* clean monoclinic HfO2(-111) surface, Br atom (in Br3Si; bonded to Si) of reacted SiBr4 (split into Br3Si (on Hf and O) and Br (on Hf)), θ = 0.76 nm⁻²: r²SCAN ΔSCF on r²SCAN+rVV10 geometries (remark: not checked against measurements; other products may be lower) ΔBE(Br 3d5/2) vs. Br bonded to Si in SiBr4(g) -0.62 eV, Br 3d5/2 CLS in the initial-state approximation, relative to Br bonded to Si in isolated SiBr4 molecules 0.25 eV, screening contribution to the Br 3d5/2 binding energy shift with respect to Br bound to Si in gaseous SiBr4 -0.87 eV
* bare Rh(111), Br atom (bonded to Ti, and to 2 Rh of the surface; one of 2 alike) of intact adsorbed TiBr4, coverage 1.01 per nm²: PBEsol ΔSCF on r²SCAN+rVV10 geometries (remark: not checked against measurements; partly dissociated, with a bond stretched by over 18%) ΔBE(Br 3d5/2) vs. Br bonded to Ti in TiBr4(g) (adsorbate-free surface work function Φ added) -1.65 eV
* α-cristobalite SiO2(101) slab with single (Q3) silanols at a coverage of 4.9 nm⁻², Br atom (bonded to In; accepting an H bond from O; one of 3 alike) of intact adsorbed InBr3, θ = 0.61 nm⁻²: PBEsol ΔSCF on r²SCAN+rVV10 geometries (remark: not checked against measurements) ΔBE(Br 3d5/2) vs. Br bonded to In in InBr3(g) -0.94 eV
* Co(0001) (clean surface), Br atom (bonded to Hf, and to Co of the surface; one of 2 alike) of intact adsorbed HfBr4, θ = 1.19 nm⁻²: RPBE ΔSCF on r²SCAN+rVV10 geometries (remark: not checked against measurements) ΔBE(Br 3d5/2) vs. Br bonded to Hf in HfBr4(g) (adsorbate-free surface work function Φ added) -2.28 eV